DFT results

AgCl3K (space group C2/c), neutral point defect V_{Ag}, relative to the pure elements, supercell of 30 atoms by r2SCAN (remark: doubtful) -> E_f 2.54 eV
CuSn3Sr3 (space group P-1), neutral point defect H_{i}, relative to the pure elements, supercell of 28 atoms by optPBE-vdW (remark: doubtful: it includes the strain energy of another functional's geometry) -> E_f -0.06 eV
AgPd2Sr5 (space group Fmmm), neutral point defect Ag_{Pd}, relative to the pure elements, supercell of 32 atoms by optB88-vdW (remark: doubtful: it includes the strain energy of another functional's geometry) -> E_f 0.84 eV
Ga3AlNAs3 (space group Pm), neutral Al-on-Ga antisite (site 3 of 3), 32-atom cell, from the pure elements by LDA (remark: doubtful: it includes the strain energy of another functional's geometry) -> E_f -0.69 eV
Si6Sn (space group C2/m), neutral point defect V_{Si} (site 5 of 6), 42-atom host supercell, Si-rich regime by PET-OMat-S (machine-learned potential) -> E_f 3.31 eV
ordered ZnS0.25Te0.75 (space group Amm2), neutral point defect Te_{Zn} (next to 1 S and 3 Te), relative to the pure elements, supercell of 32 atoms by PBEsol+D3 (remark: doubtful: it includes the strain energy of another functional's geometry) -> E_f 2.04 eV
Ge4Si5Sn3 (space group P1), neutral point defect V_{Ge} (site 4 of 4), relative to the pure elements, supercell of 24 atoms by r2SCAN -> E_f 1.83 eV
CrPt (space group P4/mmm), neutral point defect Cr_{Pt}, 32-atom host supercell, Cr-rich regime by PBEsol (remark: not the ground state; doubtful: the cells may be in different spin or electronic states, so their differences needn't come from the stated change) -> E_f 0.05 eV
Al2BaSn2 (space group I4/mmm), neutral point defect V_{Ba}, relative to the pure elements, supercell of 25 atoms by vdW-DF2 (remark: doubtful: it includes the strain energy of another functional's geometry) -> E_f 1.56 eV
IrCu2Al4 (space group Cmmm), neutral Ir vacancy, 28-atom cell, from the pure elements by vdW-DF2 (remark: doubtful: it includes the strain energy of another functional's geometry) -> E_f 2.58 eV
CaCd2Cs2Te4 (space group C2/m), neutral point defect Ca_{Cd}, relative to the pure elements, supercell of 36 atoms by r2SCAN+D3(BJ)-ATM (remark: doubtful: it includes the strain energy of another functional's geometry) -> E_f -2.07 eV
In3La3RhSn2 (space group P31m), neutral point defect He_{i}, relative to the pure elements, supercell of 27 atoms by GAM (remark: doubtful: it includes the strain energy of another functional's geometry) -> E_f 1.57 eV
Rb2P3 (space group Fmmm), neutral F interstitial, 30-atom cell, P-rich by HSE06 (remark: doubtful: it includes the strain energy of another functional's geometry) -> E_f -2.96 eV
C2N3Nb2Ta3 (space group P3m1), neutral point defect V_{N} (next to 6 Ta), relative to the pure elements, supercell of 40 atoms by SevenNet-0 (machine-learned potential) -> E_f 2.53 eV
Ca6FeN5 (space group P63/mcm), neutral point defect N_{i}, relative to the pure elements, supercell of 24 atoms by HSE06 (remark: doubtful: it includes the strain energy of another functional's geometry) -> E_f 1.14 eV
Ba2InLuSe5 (space group P21), neutral point defect In_{Lu}, relative to the pure elements, supercell of 36 atoms by N12 (remark: doubtful: it includes the strain energy of another functional's geometry) -> E_f 3.38 eV